{"formula": "Mo4C3Si", "sg": "#25", "xc": "vdW-DF3-opt2", "density of states within about 0.4 eV of the Fermi energy [states/eV per atom]": 0.365}
{"formula": "In3GaP4", "sg": "#221", "xc": "MN12-SX", "remark": "doubtful: the k-mesh, or the interpolation on it, may be too coarse", "density of states within about 0.4 eV of the Fermi energy [states/eV per atom]": 0.430}
{"formula": "UMoC2", "sg": "Pnma", "xc": "PBEsol+D3(BJ)-ATM+SOC", "density of states within about 0.4 eV of the Fermi energy [states/eV per atom]": 0.986}
{"formula": "A15 Nb3Ir", "case": "Pt_Ir center, 12.5% Pt", "xc": "rMGGAC", "density of states within about 0.4 eV of the Fermi energy [states/eV per atom]": 0.736}
{"formula": "SrMgRh4", "sg": "F-43m", "xc": "GGA-PBEsol", "density of states within about 0.4 eV of the Fermi energy [states/eV per atom]": 1.131}
{"formula": "Ru3PtNi3Ge4", "sg": "P3m1", "case": "neutral O interstitial, 33-atom cell", "xc": "rev-vdW-DF2", "density of states within about 0.4 eV of the Fermi energy [states/eV per atom]": 0.668}
{"formula": "WMo2SnS8", "sg": "#156", "xc": "HSE", "density of states within about 0.4 eV of the Fermi energy [states/eV per atom]": 0.019}
{"formula": "Ir5Rh3", "sg": "#65", "case": "V_Ir^0 center (site 3 of 3), 32-atom cell", "xc": "GGA-PBEsol", "density of states within about 0.4 eV of the Fermi energy [states/eV per atom]": 1.073}
{"formula": "SrMg5", "sg": "#123", "case": "Zr_Sr center, 1 in 9", "xc": "TPSS", "remark": "doubtful", "density of states within about 0.4 eV of the Fermi energy [states/eV per atom]": 0.495}
{"formula": "1T-HfTe2", "sg": "#164", "case": "Rh_Hf center, 1 in 9", "xc": "rVV10", "density of states within about 0.4 eV of the Fermi energy [states/eV per atom]": 0.259}
{"formula": "Ti5Si3", "sg": "#140", "case": "Sn_Si center (10-fold site), 1 in 12", "xc": "r²SCAN", "density of states within about 0.4 eV of the Fermi energy [states/eV per atom]": 1.019}
{"formula": "RuRh5Pd2", "sg": "#139", "case": "Pd_Rh^0 center (next to 4 Pd, 6 Rh and 2 Ru), 32-atom cell", "xc": "r2SCAN+D3(BJ)", "density of states within about 0.4 eV of the Fermi energy [states/eV per atom]": 1.230}
{"formula": "Sr2Ag4Zn3In", "sg": "#21", "xc": "r2SCAN+SOC", "density of states within about 0.4 eV of the Fermi energy [states/eV per atom]": 0.456}
{"formula": "Nb2PtPd9", "sg": "#123", "xc": "HSEsol", "density of states within about 0.4 eV of the Fermi energy [states/eV per atom]": 0.304}
{"formula": "Ag2InNiF8", "sg": "#10", "xc": "HSE", "density of states within about 0.4 eV of the Fermi energy [states/eV per atom]": 0.115, "spin polarization around the Fermi energy [%]": 99.72, "maximum site-projected spin moment [Bohr magnetons]": 1.644}
{"formula": "YbNi2Si2", "sg": "#139", "case": "Co_Ni center, 1 in 10", "xc": "r2SCAN+SOC", "remark": "doubtful", "density of states within about 0.4 eV of the Fermi energy [states/eV per atom]": 2.273}
{"formula": "SnSi3", "sg": "#6", "case": "Bi_Sn center (site 3 of 3), 1 in 6", "xc": "HSE", "density of states within about 0.4 eV of the Fermi energy [states/eV per atom]": 0.172}
{"formula": "La3Ir2", "sg": "#148", "xc": "r2SCAN+SOC", "density of states within about 0.4 eV of the Fermi energy [states/eV per atom]": 0.761}
{"formula": "Ba2Pt3PdGa4", "sg": "C222", "case": "neutral Pt-on-Ga antisite (site 2 of 3), 30-atom cell", "xc": "WC", "density of states within about 0.4 eV of the Fermi energy [states/eV per atom]": 0.504}
{"formula": "In4HgSeTe2", "sg": "P2/m", "case": "neutral Se vacancy, 32-atom cell", "xc": "GGA-PBEsol", "density of states within about 0.4 eV of the Fermi energy [states/eV per atom]": 0.368}
{"formula": "Au4GeSb3", "sg": "#221", "xc": "LAK", "density of states within about 0.4 eV of the Fermi energy [states/eV per atom]": 0.421}
{"formula": "Ta5Nb2C7", "sg": "#166", "case": "vanadium dopant on a Ta site (site 2 of 3), 6.67% V", "xc": "HSEsol", "density of states within about 0.4 eV of the Fermi energy [states/eV per atom]": 0.275}
{"formula": "RuAgSn4", "sg": "#69", "case": "Ge_Sn center, 1 in 16", "xc": "r2SCAN+SOC", "density of states within about 0.4 eV of the Fermi energy [states/eV per atom]": 0.350}
{"formula": "RhCu2Al4", "sg": "#65", "case": "Mn_Cu center, 1 in 8", "xc": "HSE12s", "density of states within about 0.4 eV of the Fermi energy [states/eV per atom]": 0.216}
{"formula": "phi-AgIn2", "sg": "#140", "case": "Ca_In center, 1 in 16", "xc": "HSE", "density of states within about 0.4 eV of the Fermi energy [states/eV per atom]": 0.340}
{"formula": "Co2Ga3", "sg": "#164", "case": "Hg_Ga center (11-fold site), 16.7% Hg", "xc": "r²SCAN", "density of states within about 0.4 eV of the Fermi energy [states/eV per atom]": 0.835}
{"formula": "PdNi4In", "sg": "#216", "xc": "BEEF-vdW", "density of states within about 0.4 eV of the Fermi energy [states/eV per atom]": 1.158}
{"formula": "HfPt2Ni", "sg": "#123", "case": "Au_Ni center, 25% Au", "xc": "HSE", "density of states within about 0.4 eV of the Fermi energy [states/eV per atom]": 0.358}
{"formula": "TiPd14Sn", "sg": "#123", "case": "Ti_Pd^0 center (site 3 of 5), 32-atom cell", "xc": "r2SCAN+SOC", "density of states within about 0.4 eV of the Fermi energy [states/eV per atom]": 0.800}
{"formula": "Au8Al", "sg": "#12", "case": "V_Au^0 center (site 1 of 3), 27-atom cell", "xc": "r²SCAN", "density of states within about 0.4 eV of the Fermi energy [states/eV per atom]": 0.299}
{"formula": "Ti2NAs", "sg": "#194", "xc": "HSE", "density of states within about 0.4 eV of the Fermi energy [states/eV per atom]": 0.266}
{"formula": "Cr3Si-type V3Pt", "xc": "HISS", "density of states within about 0.4 eV of the Fermi energy [states/eV per atom]": 0.659}